PBEsol on rescaled r2SCAN geometries run on Cu (space group Fm-3m), pair of P atoms, each substituting for Cu,, supercell of 108 sites, pair distance 3.71 Å, ideal sites 3.57 Å apart, 4 shared host neighbours (remark: the same calculation in r2SCAN missed its lab check on indium's pairs in Cu and Ag) finished: binding energy of the complex (positive if association is favoured) = 0.004 eV
r2SCAN+rVV10 on rev-vdW-DF2 geometries run on single Cr atom on freestanding pristine monolayer 1H-TaS₂ (remark: this method missed its lab check; noisy, as this method makes the sheet falsely magnetic) finished: maximum binding energy over all sites, relative to the free atom (positive = bound) = 3.07 eV, relative energy of the permeation transition state (reference: isolated atom) = 0.66 eV